We ran r2SCAN+rVV10 on Mg2P2Se6 (P21/c) and found that its density is 4.26 g/cm^3 and its energy of cohesion is 3.32 eV/atom.

We ran r2SCAN+rVV10 on CsLuInAsTe2 (Cmcm) and found that its density is 6.15 g/cm^3, its energy above the convex hull of competing phases is 51 meV per atom and its energy of cohesion is 3.81 eV/atom.

When C15b YbCu4In is calculated with r²SCAN, the density is 9.83 g/cm^3, the energy above the convex hull of competing phases is -24 meV per atom and the energy of cohesion is 3.60 eV/atom.

We ran r2SCAN+rVV10 on BeAlB (F-43m) and found that its density is 2.57 g/cm^3, its energy of cohesion is 4.73 eV/atom and its DOS at E_F is 0.015 per eV per atom.

We ran GGA-PBEsol on Li2TiP2 (P-3m1) and found that its density is 2.74 g/cm^3 and its DOS at E_F is 0.19 per eV per atom.

We ran r2SCAN+rVV10 on SrRh2Sb2 (I4/mmm) and found that its density is 7.93 g/cm^3, its energy of cohesion is 4.57 eV/atom and its DOS at E_F is 0.595 per eV per atom.

When CsScF4 (P4/mmm) is calculated with r²SCAN, the density is 3.76 g/cm^3.

We ran r2SCAN+rVV10 on SiS4 (I-42d) and found that its density is 2.17 g/cm^3 and its energy of cohesion is 3.73 eV/atom.

When BaYbIn4 (P-6m2) is calculated with GGA-PBE, the density is 6.96 g/cm^3, the energy above the convex hull of competing phases is 19 meV per atom, the energy of cohesion is 2.58 eV/atom and the DOS at E_F is 0.38 per eV per atom.

We ran r2SCAN+rVV10 on Li2VO2N (Cmcm) and found that its density is 2.78 g/cm^3, its energy above the convex hull of competing phases is 36 meV per atom and its energy of cohesion is 5.14 eV/atom.

When LaTiN2 (R-3m) is calculated with r2SCAN+rVV10, the density is 6.94 g/cm^3, the energy above the convex hull of competing phases is 175 meV per atom, the energy of cohesion is 6.31 eV/atom and the DOS at E_F is 0.30 per eV per atom.

When LiBaAgSe2 (P3m1) is calculated with r2SCAN+rVV10, the density is 5.28 g/cm^3, the energy above the convex hull of competing phases is 24 meV per atom and the energy of cohesion is 3.89 eV/atom.

We ran r²SCAN on Hg6In5 (P4/mmm) and found that its density is 10.24 g/cm^3, its energy of cohesion is 1.32 eV/atom and its DOS at E_F is 0.37 per eV per atom.

When BiSbSe2S (Pnma) is calculated with r2SCAN+rVV10, the density is 6.34 g/cm^3, the energy above the convex hull of competing phases is 7 meV per atom and the energy of cohesion is 3.13 eV/atom.

When K4Ba2As2O (I4/mmm) is calculated with r2SCAN+rVV10, the density is 3.78 g/cm^3 and the energy of cohesion is 3.06 eV/atom.

We ran r²SCAN on CaNi2B2 (I4/mmm) and found that its density is 4.83 g/cm^3, its energy of cohesion is 5.05 eV/atom and its DOS at E_F is 0.41 per eV per atom.